Calculated properties

Within HSE06, a Mg-for-In substitution next to a Mg-for-In substitution in cubic In<sub>2</sub>O<sub>3</sub> (charge -1, spin 1/2, on the In site with 6 O at a mean 2.18 Å and the In site with 6 O at a mean 2.19 Å, about C1 symmetry, nucleus: In with 6 O at 2.12 to 2.27 Å, 2.27 Å from the atom with the most spin) (remark: this charge is never the stable one) is found to have a ¹¹⁵In nuclear quadrupole coupling constant of 171 MHz, an asymmetry parameter of the electric-field-gradient (EFG) tensor of 0.64, a N↑ − N↓ in the atom's Voronoi cell of -0.006 electrons, a net s-electron spin within the atom's projector augmented-wave sphere of -0.003 electrons, a local p-channel spin population (PAW-sphere projection) of -0.005 electrons and an atomic d spin population ρ<sub>d</sub> (PAW sphere) of -0.001 electrons.